Simulation summary

- AcBiOS2 (space group P4/nmm): r²SCAN avg. Bader vol. (Bi) 24.1 Å3, avg. Bader vol. (Ac) 22.6 Å3, avg. Bader vol. (O) 13.6 Å3, avg. Bader vol. (S) 30.4 Å3